{"formula": "Y2O2Se", "sg": "P-3m1", "xc": "HSE06 hybrid DFT", "enthalpy of formation [eV/atom]": -3.3}
{"formula": "Cu2GeTeS2", "sg": "Cmc21", "xc": "r2SCAN meta-GGA", "enthalpy of formation [eV/atom]": -0.3}
{"formula": "Li2Zn5Si5O16", "sg": "P1", "xc": "r2SCAN+U", "enthalpy of formation [eV/atom]": -2.5}
{"formula": "Cu8Ge", "sg": "I4/mmm", "xc": "r2SCAN+rVV10", "enthalpy of formation [eV/atom]": 0.0}